Calculated properties

Li$_{4}$W$_{3}$Ta$_{3}$ in Amm2 by r2SCAN+D3(BJ) -> N(E) within ~0.4 eV of E$_{F}$ 0.751 states/eV per atom
HgBiSb in P3m1 by r2SCAN+rVV10 -> N(E) within ~0.4 eV of E$_{F}$ 0.317 states/eV per atom, excess enthalpy over a mechanical mixture of P-3m1 HgSb$_{2}$ and P-3m1 HgBi$_{2}$ -1.566 meV per atom
L11 NiCu by r2SCAN (remark: doubtful) -> N(E) within ~0.4 eV of E$_{F}$ 0.957 states/eV per atom, spin polarization near the Fermi level -38.18 %, largest local spin magnetic moment μ$_{spin}$ 0.307 μ_B
Re$_{2}$Fe$_{2}$TiSc in Imm2 by PBEsol -> N(E) within ~0.4 eV of E$_{F}$ 1.056 states/eV per atom, spin polarization near the Fermi level -2.32 %, highest Γ-point phonon frequency of the simulation cell 333.3 cm-1, largest local spin magnetic moment μ$_{spin}$ 1.384 μ_B
IrRuSc$_{2}$ in P4/mmm by LDA -> N(E) within ~0.4 eV of E$_{F}$ 0.548 states/eV per atom
Sn$_{2}$Co in Fm-3m by r2SCAN-L -> N(E) within ~0.4 eV of E$_{F}$ 0.693 states/eV per atom
Au$_{8}$SeF$_{6}$ in R-3, on the lattice of Au8SF6 by r2SCAN -> N(E) within ~0.4 eV of E$_{F}$ 0.155 states/eV per atom
MoCrSn$_{2}$S$_{8}$ in P3m1 by HSE06 (remark: not the ground state) -> N(E) within ~0.4 eV of E$_{F}$ 0.138 states/eV per atom, spin polarization near the Fermi level 59.71 %, largest local spin magnetic moment μ$_{spin}$ 2.962 μ_B